BAs containing 10^19.1 Be atoms/cm³, grown at 900 °C and anion richness 0.5 (0 = anion-poor, 1 = anion-rich)
functional: HSE with 25% exact exchange (33% in cubic BN)
log10 hole carrier concentration (cm-3): 19.10
acceptor binding energy: 0.0488 eV
decimal logarithm of the solubility in atoms per cubic centimetre: 19.02
μ − μ_sat: 0.0357 eV

SnS containing 10^19.3 Na atoms/cm³, grown at 650 °C and anion richness 1 (0 = anion-poor, 1 = anion-rich)
functional: our DFT code (r²SCAN)
log10 hole carrier concentration (cm-3): 20.34
acceptor binding energy: 0.00141 eV
log10 of the compensating charge concentration in cm⁻³: 14.79
μ − μ_sat: -0.383 eV

GaSb doped to 10^19.75 cm⁻³ with beryllium, grown at 700 °C in 10^−0.5 bar of hydrogen with the anion chemical potential a fraction 0.95 of the way from the anion-poor to the anion-rich limit, and subsequently annealed at 550 °C
functional: VASP (PBEsol with hybrid band edges)
log10 hole carrier concentration (cm-3): 19.75
log10 of the compensating charge concentration in cm⁻³: 16.99
decimal logarithm of the solubility in atoms per cubic centimetre: 20.11
μ − μ_sat: -0.182 eV

GaSb doped to 10^17.6 cm⁻³ with silicon, grown at 625 °C in 10^−2 bar of hydrogen with the anion chemical potential a fraction 0.5 of the way from the anion-poor to the anion-rich limit, and subsequently annealed at 450 °C
functional: VASP (PBEsol)
log10 hole carrier concentration (cm-3): 19.43
acceptor binding energy: 0.0101 eV
log10 of the compensating charge concentration in cm⁻³: 14.35
μ − μ_sat: -0.631 eV

B-doped diamond (C) with a dopant concentration of 10^18.75 cm⁻³, annealed at 575 °C after growth at 900 °C and a hydrogen pressure of 10^−3 bar
functional: VASP (PBEsol with hybrid band edges)
remark: hydrogen from H2 or its compound with the anion, whichever gives it the lower chemical potential
log10 hole carrier concentration (cm-3): 16.36
decimal logarithm of the solubility in atoms per cubic centimetre: 17.41
μ − μ_sat: 0.527 eV

GaAs with 50% GaP, doped with 10^19.25 cm⁻³ Zn, grown at 800 °C with anion share 0.45 and 10^−1 bar of hydrogen, annealed at 550 °C
functional: VASP (PBEsol with hybrid band edges)
log10 hole carrier concentration (cm-3): 19.23
decimal logarithm of the solubility in atoms per cubic centimetre: 19.59
μ − μ_sat: -0.110 eV

SnO containing 10^19.05 Na atoms/cm³, grown at 545 °C and anion richness 1 (0 = anion-poor, 1 = anion-rich)
functional: our DFT code (r²SCAN)
log10 hole carrier concentration (cm-3): 19.41
acceptor binding energy: 0.0606 eV
log10 of the compensating charge concentration in cm⁻³: 12.16
μ − μ_sat: -0.203 eV

Si, doped with 10^19.7 cm⁻³ Ga and 10^19.3 cm⁻³ P, grown at 1200 °C
functional: VASP (PBEsol with hybrid band edges)
log10 hole carrier concentration (cm-3): 19.48
decimal logarithm of the solubility in atoms per cubic centimetre: 20.10
μ − μ_sat: -0.250 eV

ZnTe, doped with 10^19.86 cm⁻³ As, grown at 1000 °C with anion share 0.1
functional: our DFT code (r²SCAN)
log10 hole carrier concentration (cm-3): 19.86
log10 of the compensating charge concentration in cm⁻³: 15.88
decimal logarithm of the solubility in atoms per cubic centimetre: 20.47
μ − μ_sat: -0.360 eV

GaAs containing 10^20.5 Be atoms/cm³, grown at 900 °C and anion richness 0.7 (0 = anion-poor, 1 = anion-rich)
functional: HSE (33% exact exchange) defect energies in mass action
log10 hole carrier concentration (cm-3): 20.38

CuI containing 10^15 Li atoms/cm³, grown at 200 °C and anion richness 0.8 (0 = anion-poor, 1 = anion-rich)
functional: VASP (PBEsol with hybrid band edges)
log10 hole carrier concentration (cm-3): 18.71
acceptor binding energy: 0.150 eV
log10 of the compensating charge concentration in cm⁻³: 16.36
μ − μ_sat: -0.579 eV

CuScO2 grown at 1100 °C (anion share 0.8, Cu share 1) with Mg at a doping level of 10^20.4 cm⁻³
functional: VASP (PBEsol with hybrid band edges)
log10 hole carrier concentration (cm-3): 17.86
log10 of the compensating charge concentration in cm⁻³: 20.37
decimal logarithm of the solubility in atoms per cubic centimetre: 20.81
μ − μ_sat: -0.211 eV

SnSe containing 10^16 Na atoms/cm³, grown at 300 °C and anion richness 1 (0 = anion-poor, 1 = anion-rich)
functional: our DFT code (r²SCAN)
log10 hole carrier concentration (cm-3): 19.36
decimal logarithm of the solubility in atoms per cubic centimetre: 19.93
μ − μ_sat: -0.538 eV

WS2 doped to 10^20.65 cm⁻³ with niobium, grown at 1100 °C in 10^−3 bar of hydrogen with the anion chemical potential a fraction 1 of the way from the anion-poor to the anion-rich limit, and subsequently annealed at 775 °C
functional: VASP (PBEsol with hybrid band edges)
remark: hydrogen from H2 or its compound with the anion, whichever gives it the lower chemical potential
log10 hole carrier concentration (cm-3): 20.65
acceptor binding energy: 0.186 eV
decimal logarithm of the solubility in atoms per cubic centimetre: 20.42
μ − μ_sat: 0.160 eV

CdTe containing 10^17.75 P atoms/cm³, grown at 1000 °C and anion richness 0.2 (0 = anion-poor, 1 = anion-rich)
functional: VASP (PBEsol with hybrid band edges)
log10 hole carrier concentration (cm-3): 17.45
log10 of the compensating charge concentration in cm⁻³: 17.29
μ − μ_sat: -0.555 eV

GaAs, doped with 10^17 cm⁻³ Zn, grown at 650 °C with anion share 0.3
functional: HSE (33% exact exchange) defect energies in mass action
log10 hole carrier concentration (cm-3): 16.98
decimal logarithm of the solubility in atoms per cubic centimetre: 19.44
μ − μ_sat: -0.901 eV